- Ni7Ge3 in C2/c: r²SCAN formation enthalpy -0.21 eV per atom
- (010) LiCdGaS3 surface in Pnnm, #58: HSE06, as a correction to r²SCAN+rVV10 HSE06 ionization potential of the most stable surface 6.99 eV, E_vac − EC (HSE06) 4.73 eV
- Ta3W12ReN24 in P-31m: r²SCAN shear modulus 197 GPa, modulus of elasticity 477 GPa
- HgZrO3 in Pnma, #62: a fit to the RPA's screening (on r²SCAN's bands) range-separation parameter of the model dielectric function 1.42 Å⁻¹
- K2Ba5Mg3H18 in R-3m: a fit to the RPA's screening (on r²SCAN's bands) range-separation parameter of the model dielectric function 1.19 Å⁻¹
- Na2YIO6 in P2_1/c, #14: r²SCAN formation enthalpy -1.88 eV per atom
- In15GaN16 in P3m1, #156: the study of doping limits (r²SCAN+rVV10, against HSE06's band edges) EC − EF at the n-type doping limit -2.56 eV, p-type Fermi level limit above Ev 0.20 eV
- CaSiF6 in P-1, #2: r²SCAN K0 59 GPa
- (100) Ga9Ge2BiAs6 surface in C2, #5: RPBE H adsorption energy (RPBE) 0.04 eV, RPBE Ead(OH) 0.08 eV, ΔE_H* − ΔE_OH* from RPBE -0.04 eV
- Y16Bi15Te17 in P-42m, #111: r²SCAN+rVV10 shear modulus 33 GPa, modulus of elasticity 85 GPa
- LaSiBO5 stillwellite in P3_1, #144: r²SCAN D_calc 4.64 g/cm3, decomposition energy (negative if stable) -26 meV/atom, cohesive energy (E_coh) 6.87 eV per atom
- CsRbC2O4 in Pnma, (001) surface: r²SCAN+rVV10 surface formation energy 0.38 J m-2
- Zr8Sn2N7 in P-3m1, #164: r²SCAN+rVV10 net magnetization 0.00 μ_B/atom
- Cu3TiTa3O11 in R-3c: r²SCAN+U shear modulus 48 GPa, modulus of elasticity 134 GPa
- (111) ZrCuH surface in P4/nmm, #129: r²SCAN surface formation energy 1.80 J m-2
- Li3TlTiSe4 in Pnma, #62: HSE06 calculated energy gap 2.69 eV
- KTh2O2 in I4/mmm, #139: r²SCAN+rVV10 D_calc 5.81 g/cm3, decomposition energy (negative if stable) 545 meV/atom, cohesive energy (E_coh) 5.87 eV per atom, DOS at EF 0.70 per eV per atom
- Ta2MoTe2 in I4/mmm, #139: r²SCAN+rVV10 formation enthalpy -0.24 eV per atom
- R-Nb2O5 in C2/m, #12: HSE06 formation enthalpy -2.75 eV per atom; vs experiment: Nb2O5 (phase not stated): formation enthalpy = -1905.8 kJ/mol
- Ti3TaIr2O in Fd-3m, #227: r²SCAN average volume per atom 14.5 Å³/atom
- Ba11Ir4O24 in I41/a: r²SCAN shear modulus 33 GPa, modulus of elasticity 89 GPa
- Ag15Ta14O42 in P-1: r²SCAN net magnetization 0.00 μ_B/atom
- (11-21) HfCo3B2 surface in P6/mmm, #191: RPBE RPBE E_ads(N2, molecular) -0.51 eV
- Zr3Co4Ge4 in Immm: r²SCAN net magnetization 0.00 μ_B/atom
- Dy31SbO48 in R3, #146: r²SCAN K0 152 GPa
- Ba5BeB2N6 in P4/mmm, #123: r²SCAN+rVV10 D_calc 4.87 g/cm3, decomposition energy (negative if stable) 21 meV/atom, cohesive energy (E_coh) 5.16 eV per atom
- (001) ThMo2O8 surface in P2_1/c, #14: r²SCAN E_vac − E_VBM 7.90 eV
- CsBiTe2 in R-3m, #166, V_Te[0]: r²SCAN+rVV10 total magnetic moment change ΔM upon vacancy formation 0.00 μ_B
- RbAg2NbS4 in I222, #23: r²SCAN+rVV10 calculated direct band gap 0.51 eV
- Si3As4O12 in I-43d: r²SCAN net magnetization 0.00 μ_B/atom
- Bi3NiGe2Sb3O18 in P321: r²SCAN shear modulus 74 GPa, modulus of elasticity 192 GPa
- BeSiP2 in I-42d, #122, compare: mixture: PBEsol PBEsol band gap 1.01 eV